DFT results

crystal; space group; theory; result
Rh5Zn2GeB2; P4/mbm; r2SCAN; "second-order elastic constant C11 325 GPa; second-order elastic constant C12 183 GPa; second-order elastic constant C13 151 GPa; second-order elastic constant C33 425 GPa; second-order elastic constant C44 78.4 GPa; second-order elastic constant C66 84.7 GPa"
FrZnMnF6; Imma; r2SCAN+U; "max. atomic-sphere spin moment ms 3.31 Bohr magnetons; total energy of the lowest non-AM ordering minus that of the lowest AM ordering -0.9 meV per magnetic atom"
K2ZrRe2N6; C2/m; r2SCAN; "calculated minimum vertical gap between the valence and conduction bands 1.34 eV; calculated Eg^SOC 0.73 eV"
BaMn2Se3; Cmcm; r2SCAN+rVV10; "E_hull 26 meV atom⁻¹; cohesive energy Ec 4.29 eV per atom; density 5.42 g/cm3"
Hf2Fe2Si2C; C2/m; r2SCAN; "shortest Fe–C bond length 1.75 Å; shortest Fe–Si bond length 2.21 Å; shortest Hf–C bond length 2.42 Å"
Co2MnGe; P4/mmm; r2SCAN; "real part of the relative permittivity at 633 nm 9.5; imaginary part of the dielectric constant at a wavelength of 633 nm 19"
NdRh3Si2; Imma; r2SCAN; "ħω_p (intraband, unscreened) 2.82 eV; lowest principal unscreened plasma frequency 2.17 eV; lowest plasmon frequency 17.85 eV; solar energy absorption of an opaque layer 46 %; T_vis of a 10 nm film 23 %; hyperbolic bandwidth 0.00 eV"
LaAu11Ga; C2/m; r2SCAN; "reflectivity at 450 nm 49 %; reflectivity at 550 nm 61 %; reflectivity at 633 nm 65 %; reflectivity at 650 nm 66 %"